compound	symmetry	functional	result
Ca4Pu3RuN8	R-3m	DFT-r2SCAN	Ca-3d N(EF) per eV per Ca atom 0.029; Pu-6d N(EF) per eV per Pu atom 0.026; Pu-5f N(EF) per eV per Pu atom 0.86; Ru-4d N(EF) per eV per Ru atom 0.34; N-2p N(EF) per eV per N atom 0.076
Y5Te	P4/mmm	DFT-r2SCAN	CIELAB lightness 74; redness (a*) 0.00; b* value 0.00; C* value in CIELAB color space 0.00
Ca2MgAg3	P-3m1	DFT-r2SCAN	ρλ product along the least favorable axis 16.2 ×10⁻¹⁶ Ω m²
La2In3Ga	Pmm2	DFT-r2SCAN	real part of the dielectric constant at a wavelength of 633 nm 2.2; absorptive part ε2 of the complex permittivity for 633 nm light 15
Y2NiAl4Si2	I4/mmm	DFT-r2SCAN	E_f -0.7 eV atom⁻¹
KAsP2O8	R-3	DFT-r2SCAN	number of electrons in occupied 3p states per P atom 1.1; DOS-weighted average of E − E_VBM over occupied P 3p states -5.26 eV; number of electrons in occupied 2p states per O atom 5.0; DOS-weighted average of E − E_VBM over occupied O 2p states -2.82 eV
HfRu2IrB	P4/mmm	DFT-r2SCAN	average volume of hafnium atoms by Bader partitioning 12.4 Å^3; average volume of ruthenium atoms by Bader partitioning 16.0 Å^3; average volume of iridium atoms by Bader partitioning 18.5 Å^3; average volume of boron atoms by Bader partitioning 5.8 Å^3
Mn2VO4(OH)	Pnma	r2SCAN+U	electron effective mass m* 11.00 m_e
KCoO2	I-42d	r2SCAN+U	dE_g/dP -23.5 meV/GPa; calculated hydrostatic deformation potential of the gap (dE_g/dlnV) 1.36 eV; calculated change in the smallest direct energy gap per unit volumetric strain 1.36 eV; logarithmic volume derivative of the magnetic moment 0.07; B 57.8 GPa
Ta2FeCoIr2Zn2	P-4m2	DFT-r2SCAN	E_f -0.4 eV atom⁻¹
Hf2VNi2Pd2As4	Pm	DFT-r2SCAN	Hf-5d N(EF) per eV per Hf atom 0.24; V-3d N(EF) per eV per V atom 0.75; Ni-3d N(EF) per eV per Ni atom 0.32; Pd-4d N(EF) per eV per Pd atom 0.15; As-4s N(EF) per eV per As atom 0.010; As-4p N(EF) per eV per As atom 0.14
K2BaBe2H8	R-3m	DFT-r2SCAN	V/N 13 A^3/atom
FeRu4Ga3	P4/mmm	DFT-r2SCAN	net magnetization 0.0 μB/atom
NbMnFeAl	F-43m	DFT-r2SCAN	compression modulus 144 GPa
cupric tetrafluoroborate	C2/m	r2SCAN+U+rVV10	average volume of copper atoms by Bader partitioning 9.5 Å^3; average volume of boron atoms by Bader partitioning 1.0 Å^3; average volume of fluorine atoms by Bader partitioning 14.0 Å^3
Cu2Zn6Al	C2/m	DFT-r2SCAN	CIELAB lightness 86; redness (a*) 3; b* value -2; C* value in CIELAB color space 3